Computed values

dehydrated amorphous SiO2 surface exposing strained silicon atoms and bearing 1.4 free OH groups per square nanometer, surface O atom (bonded to 2 Si, and to Hf of the adsorbate; 2.4 Å below the adsorbate-free surface's top heavy atom) beside reacted Hf(OMe)4 (split into C3H9HfO3 (on O and Si) and CH3O (on Si)), at a coverage of 0.69/nm²
functional: r²SCAN+rVV10
remark: one small patch, and a learned potential made the glass; the surface is metastable, as it has a lower form; other products may be lower
minimum bond distance r_min(O–Si): 1.66 angstrom
longest O–Si bond: 1.67 angstrom
O–Hf bond length to the adsorbate: 2.67 angstrom

free-standing (001)-cut membrane of rutile-structured SnO2 (P42/mnm) comprising 3 cationic layers, no adsorbates
functional: HSE06 on r²SCAN+rVV10 geometries
remark: not checked against measurements; the k-mesh can miss a band edge
average bulk-based EA of the two surfaces: 4.82 eV

aqueous species TiO(H3SiO4)(OH)2⁻, tetrahedral, singlet, ligand bound by 1 O, protonated at O ×3; ligand, in any protonation state: silicate
functional: ωB97M-V/SMD//B3LYP-D4 with no outer waters
Wiberg index of the titanium–oxygen bond to the ligand: 0.69
Ti–oxo Wiberg bond index: 1.66
lowest Ti–OH Wiberg bond index: 0.79
highest WBI among the Ti–OH bonds: 0.82

strontium-doped tetragonal ZrO2 (space group P42/nmc) with Sr on 3.12% of its cation sites and compensating vacancies on 1.56% of its O sites, coherent with the (111) plane of the polar phase at +2% biaxial strain, in its own most stable orientation, one SQS supercell (Zr31SrO63)
functional: DFT (LDA)
remark: not checked against measurements; the tetragonal cell is distorted, and is tetragonal only on average
pseudocubic short-axis length: 5.086 angstrom
pseudocubic lattice parameter b_pc, with a_pc ≤ b_pc ≤ c_pc: 5.092 angstrom
longest edge of the pseudocubic cell: 5.155 angstrom